Computed values

Compound, Symmetry, Theory, Remark, Result
kermesite (Sb₂OS₂), -, r2SCAN+rVV10, -, percent change of axes for 1 percent of volume (a) 0.36; percent change of axes for 1 percent of volume (b) 0.17; percent change of axes for 1 percent of volume (c) 0.52
GaBi₃S₆, Cmc2₁, r2SCAN+rVV10, -, "rms displacement at 298 K (S, a) 0.106 Å; rms displacement at 298 K (S, b) 0.108 Å; rms displacement at 298 K (S, c) 0.103 Å"
HgMg₂Se₃, Cc, r2SCAN+rVV10 and r2SCAN, signs depend on the cell's orientation, piezoelectric stress coefficient (e11) 0.23 C/m²; piezoelectric stress coefficient (e12) -0.22 C/m²; piezoelectric stress coefficient (e13) 0.00 C/m²; piezoelectric stress coefficient (e15) 0.16 C/m²; piezoelectric stress coefficient (e24) 0.17 C/m²; piezoelectric stress coefficient (e26) -0.21 C/m²
Ir₂BiO₆, P-31m, DFT-r2SCAN, -, volume 12.8 Å³ per atom